Calculated properties

With r2SCAN+rVV10//rev-vdW-DF2, we obtain for CH4(ads) → CH3(ads) + H(ads) on Al-terminated γ-TiAl(110) (remark: not checked against measurements; the slab's lower magnetic state isn't used) an energy change of the surface reaction, each species adsorbed on its own of 0.13 eV.
With transition-state theory on RPBE//r2SCAN+rVV10, we obtain for the reaction SiH3Cl(g) → SiH3* + Cl* (dissociative adsorption) at the two atoms of one dimer (bare Si and bare Si) on Si(001) 2x1 (rest of the surface covered with Cl) (2.36 nm² cell) (remark: r2SCAN+rVV10 missed its lab check on barriers) a base-10 logarithm of the forward reaction rate (s⁻¹ per vacant site) for the gaseous reactant at 1 Torr and 400 °C of -0.5, a base-10 logarithm of the forward reaction rate (s⁻¹ per vacant site) for the gaseous reactant at 1 Torr and 600 °C of 0.1, a base-10 logarithm of the forward reaction rate (s⁻¹ per vacant site) for the gaseous reactant at 1 Torr and 800 °C of 0.5 and a base-10 logarithm of the forward reaction rate (s⁻¹ per vacant site) for the gaseous reactant at 1 Torr and 1000 °C of 0.8.
Calculations on an interstitial Mo atom (Mo_i) in α-alumina (in its lowest form at each charge) with DD-r2SCAN (remark: not checked against measurements) yield a defect relaxation volume for q = 0 of 17.4 Å³, a strain derivative of the formation energy in charge state 0 under tensile biaxial strain in the (001) plane of -457 meV/% and a strain derivative of the defect formation energy under uniaxial tension along [100], charge state 0 of -161 meV/%.
With harmonic transition-state theory on rev-vdW-DF2, we obtain for the elementary step SiH(CH3)2* + * → SiHCH3* + CH3* on Ru(0001) (remark: this method missed its lab check on barriers; a bond is so stretched that an adsorbate may be little more than its pieces) a log10(k_rev/s⁻¹) at 300 °C, per site at unit coverages of 4.5.
With optB88-vdW//rev-vdW-DF2, we obtain for Si2H6 adsorbed on Ir(111) with an Si precoverage of 7.8 nm⁻² (1.03 nm² cell) (remark: the same calculation in rev-vdW-DF2 missed its lab check on clean surfaces) a binding energy to the surface (negative if bound) of -0.42 eV.
With CCSD(T)//ωB97X-D3(BJ), we obtain for the homogeneous gas reaction in which TiF4 and AlH3 swap ligands to yield TiHF3 and AlH2F (remark: not checked against measurements; its basis overbinds saddles with such heavy atoms, so the barrier is probably too low) a H(TS) − ΣH(isolated starting reactants) at 298 K for step 2 of 2 on the singlet path of -71.8 kJ/mol.
With harmonic transition-state theory on rev-vdW-DF2, we obtain for the reaction NH* → H* + N* on Si-terminated Mo3Si(110) (remark: this method missed its lab check on barriers) a log10(kf/s⁻¹) at 200 °C of -0.4, a log10(kf/s⁻¹) at 300 °C of 2.0, a log10(kf/s⁻¹) at 400 °C of 3.7 and a log10(k_rev/s⁻¹) at 300 °C, per site at unit coverages of 7.9.
With r2SCAN meta-GGA, we obtain for one Cl atom replacing one O atom in amorphous In-Ga oxide (In:Ga atomic ratio 2:1) (at an O site originally bonded to Ga at 1.86 Å, Ga at 1.94 Å, In at 2.26 Å, Fermi level at the conduction band minimum, against ½Cl2 and ½O2) (remark: a learned potential made the glass; not checked against measurements; one site in one model; includes a lasting rearrangement of the glass) a formation energy in charge state -1 of 4.33 eV.